Computed values

Mo5W (C2/m)
functional: GGA-PBEsol
mean distance from the Mo site to its 14 nearest neighbours: 2.894 Å